{"formula": "free-standing (011) slab of monoclinic (P21/c) Hf₀.₅Zr₀.₅O₂ with 8 cation layers", "case": "hafnium and zirconium occupying alternate planes, 4 H₂O added to each face of the 38 Å² cell", "xc": "r²SCAN+rVV10", "remark": "not checked against measurements; some molecules are loosely bound and turn easily; sensitive to the arrangement of H", "interlayer relaxation between cation layers 7 and 8 relative to the bulk (numbered from the surface with the higher vacuum level) [%]": 2.6}
{"formula": "a-Al₂O₃ with an OH site density of 7.2 sites/nm²", "case": "reaction OH* + PhSH → SPh* + H2O (PhSH = benzenethiol), 1.11 nm² supercell, gas pressure 10 Pa", "xc": "transition-state theory on ωB97M-V//r²SCAN+rVV10", "remark": "r2SCAN+rVV10 missed its lab check on sticking probabilities; a lower path may exist; one patch of a glass that a learned potential made; the slab has a lower form", "Arrhenius activation energy referenced to the adsorbed state at 250 °C [eV]": 0.86, "log k (base 10, k in s⁻¹) for the surface reaction from the adsorbed state at 250 °C": 2.9, "log10 of the rate constant of the reverse reaction in s⁻¹ at 250 °C": 10.5, "log10 of the reaction probability per impingement at T = 250 °C": -4.9}
{"formula": "amorphous gallium zinc oxide with an atomic Ga:Zn ratio of 5:1", "case": "O atom (of a hydroxyl; neighbours Ga at 1.85 Å (which has 4 O), Zn at 2.01 Å (5 O); H at 0.966 Å; 0.97 Å from the defect) at interstitial H (charge +1; as a hydroxyl; nearest metals Ga at 2.5 Å, Zn at 2.6 Å, Ga at 2.8 Å, Ga at 3.4 Å and Zn at 3.5 Å)", "xc": "LAK ΔSCF on r²SCAN geometries", "remark": "a learned potential made the glass; includes a lasting rearrangement of the glass; without the cell's charged background, about 0.2 eV higher per unit of positive charge", "O 1s XPS binding energy shift vs. the mean over O atoms in the defect-free film [eV]": 1.39}
{"formula": "O + Se system (two neutral atoms in free space)", "case": "b = 0 trajectory on the lowest electronic state found, as a function of relative translational energy", "xc": "scalar-relativistic CCSD(T)", "remark": "not checked against measurements", "r_min at 1000 eV [Å]": 0.4092, "r_min at 3000 eV [Å]": 0.2637}
{"formula": "Ta(110) with Sb in a quarter of its top layer", "xc": "r²SCAN+rVV10", "remark": "the added element's arrangement is assumed", "work function Φ [eV]": 4.2}
{"formula": "amorphous indium gallium oxide with an atomic In:Ga ratio of 3:1", "case": "O atom (bonded to 3 In at 2.08 to 2.13 Å), non-defective cell, melt-quench realization 2", "xc": "r²SCAN with semicore states", "remark": "such values missed their lab check; a learned potential made the glass", "C_Q(¹⁷O) [MHz]": 4.92}
{"formula": "aqueous cleavage of the Si-O bond of Si(OSi(OH)3)(OH)2-OSi(OH)3 (a cluster model of SiO2) by F⁻", "case": "associative attack at 1 molar etchant, with 3 more water molecules included explicitly", "xc": "r²SCAN-D4/SMD//B3LYP-D4", "remark": "this method missed its lab check", "maximum Gibbs energy rise from the reactants or any minimum to a later transition state at 25 °C [kJ mol⁻¹]": 56.4, "log10 of the per-bond transition state theory rate in s⁻¹ at 25 °C in 1 M etchant": 2.9}
{"formula": "clean Ru(0001)", "case": "bis(dimethylamino)dimethylsilane adsorbed, lateral cell area: 1.01 nm²", "xc": "rev-vdW-DF2//r²SCAN+rVV10", "remark": "this method missed its lab check on desorption", "molecular adsorption energy (negative if bound) [eV]": -1.63}
{"formula": "third transition state in the aqueous cleavage of the Hf-O bond of Hf(OH)3-OHf(OH)3 (a cluster model of HfO2) by NH2OH (by its O)", "case": "3 further explicit waters, etchant at 1 mol/L, a path on which the metal first binds the new group; at this point: Hf-O breaks", "xc": "ωB97M-V/SMD//B3LYP-D4", "Hf-O WBO (bond to leaving group)": 0.06, "IAO-derived charge of the hafnium center [e]": 1.76, "leaving O atom charge (IAO) [e]": -0.85}
{"formula": "dimerized Si(100) (2×1) with a monolayer of F, one on each dimer atom", "case": "B atom (in BCl2; bonded to 2 Cl, and to F of the surface) of reacted BCl3 (split into BCl2F (with F from the slab, with no bond to the surface) and Cl (on Si)), adsorbed at a surface density of 0.85 × 10¹⁴ per cm²", "xc": "r²SCAN ΔSCF on r²SCAN+rVV10 geometries", "remark": "not checked against measurements; other products may be lower; less sure, as electrons probably drifted into a level that the hole pulls down", "shift in B 1s core ionisation energy relative to boron attached to 3 Cl in BCl₃ gas [eV]": -0.04, "screening contribution to the B 1s binding energy shift with respect to B bound to 3 Cl atoms in gaseous BCl₃ [eV]": -0.52}
{"formula": "metallic rhodium (Rh)", "sg": "Fm3̄m, #225", "case": "stretched along [111] with all other stress components relaxed to a constant 8 GPa hydrostatic pressure, stress and strain in excess of their hydrostatic values", "xc": "DFT (r2SCAN)", "remark": "run without spin, though a magnetic state lies lower at the highest stress; past the first instability in r2SCAN", "volumetric strain at a tensile strain of 10% [%]": 6.3, "volumetric strain at a tensile strain of 12.5% [%]": 8.0, "volumetric strain at a tensile strain of 15% [%]": 9.6, "volumetric strain at a tensile strain of 17.5% [%]": 11.4, "volumetric strain at a tensile strain of 20% [%]": 13.1, "volumetric strain at a tensile strain of 22.5% [%]": 14.8}
{"formula": "SiHCl₃ on the Si-terminated PtSi(011) surface (axes b < a < c)", "xc": "detailed balance with unit sticking on rev-vdW-DF2", "remark": "this method missed its lab check on binding energies", "log₁₀ of the desorption rate coefficient in s⁻¹ at 200 °C": 12.6, "log₁₀ of the desorption rate coefficient in s⁻¹ at 300 °C": 13.0, "log₁₀ of the desorption rate coefficient in s⁻¹ at 400 °C": 13.4}